Computed values

1. Ba3Au4 (space group R-3), Cu substituting for Au (site 1 of 3), 1 in 16: PET-MAD-S 1.6 (machine-learned potential) energy of substitution 1.57 eV
2. powellite (calcium molybdate), (101) slab, 4.7 Å thick film: AM05 ionisation energy 6.83 eV
3. In2Ga4AsSb5 (space group P3m1), point defect Se_Sb (site 3 of 5), substitution level 1/15: HSE (remark: doubtful: it includes the strain energy of another functional's geometry) energy of substitution -0.24 eV
4. MnGeCl4 (space group C2/m): r2SCAN+rVV10 max. atomic spin moment ms 4.564 Bohr magnetons
5. WMn2Ga intermetallic (space group Fm-3m), (110) slab, 6.2 Å thick film: GGA-PBEsol mean density of states in a window of roughly ±0.2 eV centred on EF 0.862 states/eV per atom, spin polarisation in the vicinity of the Fermi level -21.14 %, max. atomic spin moment ms 2.101 Bohr magnetons
6. hafnium nickel boride (HfNi2B2) (space group I4/mmm): GGA-PBEsol B0 257 GPa
7. titanium aluminum antimonide (Ti5AlSb2) (space group C2/c), neutral point defect Ti_Al, relative to the pure elements, supercell of 32 atoms: GGA-PBEsol E_form 1.83 eV
8. YGaN2 (space group P3m1), (11-20) surface, 5.3 Å film: HSE E_vac − E_CBM 2.24 eV
9. Sr2Pt3Zn6 intermetallic (space group P-62m), (10-10) slab, 20.0 Å thick film: r²SCAN work function φ 3.28 eV
10. niobium vanadium sulfide (NbV2S6) (space group P-31m): rVV10 mean density of states in a window of roughly ±0.4 eV centred on EF 0.658 states/eV per atom, spin polarisation in the vicinity of the Fermi level 26.39 %, highest Gamma-point phonon wavenumber of the calculated cell 378.0 cm⁻¹, max. atomic spin moment ms 0.786 Bohr magnetons
11. Ti4CuAl3 intermetallic (space group P3m1), point defect In_Al (next to 9 Al and 3 Cu), substitution level 1/12: GAM energy of substitution 0.74 eV
12. lanthanum zinc platinum oxide (La2ZnPtO6) (space group P2_1/c): rMS-RPBEl mh* (harmonic average over directions) 1.883 m0